Simulation summary

Formula & Space group & System & observed & Method & Remark & Result \\
\hline
cubic CsCdCl3 & Pm-3m & -1.5% biaxial strain in the (001) plane & unstrained CsCdCl3 (P63/mmc): density = 3.96 g/cm³ (single crystal, measured density) & DFT-PBE & - & density 3.942 g/cm³; mean distance to the nearest neighbour 2.854 Å; shortest distance from Cl to its first shell of neighbours 2.622 Å; longest distance from Cl to its first shell of neighbours 2.693 Å; strain normal to the (001) plane 1.137 % \\
Ta$_{3}$Ga$_{2}$ & P4/mbm & - & - & DFT-PBEsol & - & energy of formation -0.30 eV/atom \\
Ba$_{2}$LaNbO$_{6}$ & C2/m & - & - & DFT-PBEsol & doubtful & hole mass (harmonic mean over directions) 3.341 m_e \\
fcc Sc & - & - & Sc (hexagonal, P63/mmc): bulk modulus = 56.6 GPa & DFT (r2SCAN) & - & bulk modulus 51 GPa \\
Cd5S4Te & R3m & +1.5% uniaxial strain along [0001] & - & SevenNet-0 (machine-learned potential) & - & volume 28.2 Å³/atom \\
InGa$_{2}$AlO$_{6}$ & R3 & +3% biaxial strain in the (0001) plane & - & DFT-PBE & - & volume 10.8 Å³/atom \\
AgAuTcCl$_{6}$ & R3 & - & - & rVV10 & - & density of states within about 0.2 eV of the Fermi level 1.038 states/eV per atom \\
ordered Sn$_{0.5}$Si$_{0.5}$C & R3m & - & - & DFT (r2SCAN) & - & lowest optical phonon at the zone centre (negative if imaginary) 123.7 cm⁻¹ \\